Calculated properties

According to r²SCAN, orthorhombic ZrRhIn2 [No. 63] has a density of states at the Fermi level of 0.26 per eV per atom. According to r²SCAN, monoclinic Ca4Pd3Ag2 [No. 12] has an unscreened Drude plasma frequency ħω_p of 4.17 eV, a lowest principal unscreened plasma frequency of 3.83 eV, a position of the lowest plasmon resonance of 8.91 eV, a Q_LSP (−ε′/ε″) at 633 nm of 0.65, a solar absorptivity of the opaque material of 39 % and a daylight transmittance of a 10 nm film of 43 %. At the r²SCAN level, ThHfCo2H6 [R-3m] shows a 3d-projected electron count per Co site in the occupied bands of 7.8, a band center ε_3d − E_F of occupied Co states of -1.98 eV, a 1s-projected electron count per H site in the occupied bands of 1.1 and a band center ε_1s − E_F of occupied H states of -5.88 eV. At the r²SCAN+rVV10 level, rhombohedral Rb4Y3NpS8 [No. 166] shows an absolute local spin moment on Np including SOC of 3.50 μ_B and a net spin moment with SOC of 3.86 μB per formula unit. According to r²SCAN, tetragonal Rh6IrCu [No. 123] has a PDOS(E_F) of rhodium 4d orbitals per eV per atom of Rh of 1.29, a PDOS(E_F) of iridium 5d orbitals per eV per atom of Ir of 1.15 and a PDOS(E_F) of copper 3d orbitals per eV per atom of Cu of 0.63. According to r²SCAN, rhombohedral CaAg2MgCl6 [No. 146] has a density of states effective mass for electrons of 0.41 m0, an effective conduction band density of states (300 K) of 6.5e+18 cm^-3, an energy separation between the two lowest conduction bands of 1.79 eV, a m_h of 4.6 m0, a valence band DOS mass of 10 m0 and a valence-band effective DOS at 300 K of 8.3e+20 cm^-3. According to r²SCAN, tetragonal CoPd2 [No. 139] has a m(Co) of 2.25 μ_B and a m(Pd) of 0.31 μ_B. At the r²SCAN level, La2Pt4ZnGa3 [P-4m2] shows a density of states at the Fermi energy including spin-orbit interaction of 0.72 per eV per atom.